First-principles data

α-cristobalite SiO2(101) with 4.9 single silanols per nm², band of the Hf-O stretch of OH bonded to Hf (mixed with the bend of OH bonded to Hf and Si; the 2nd highest in wavenumber of 3 such; one mode per cell) at the reacting site after the step O-Hf(C5H5)(OH)2* + H2O → O-Hf(OH)3* + CpH (earlier: HfCp(NMe2)3 binds at O-H and loses NMe2 as HNMe2, then H2O replaces the grafted group's NMe2 with OH, releasing HNMe2 (twice)), 1.6 nm² cell
functional: r2SCAN+rVV10
remark: not checked against measurements; the product may have lower forms; less sure, as it couples to atoms that were held
infrared intensity per cell for polarization perpendicular to the surface: 8.3 km/mol